LTT CoLa2O4 by HSE06 -> ΔEf -2.91 eV atom⁻¹